Calculated properties

crystal & method & remark & result \\
\hline
FeCo(110) [Pm$\bar{3}$m] on top of CdS(110) [F$\bar{4}$3m] & r2SCAN+rVV10 & this method failed a lab check: work of separation & W$_{sep}$ 1.88 J m⁻² \\
GaP(100) [F$\bar{4}$3m] grown on SrTiO$_{3}$(100) [Pm$\bar{3}$m], fit 2 & r2SCAN+rVV10 with HSE06 band edges & - & valence band offset ΔE$_{v}$ (positive if lower in SrTiO$_{3}$) 2.12 eV; conduction band offset ΔE$_{c}$ (positive if lower in SrTiO$_{3}$) 0.994 eV \\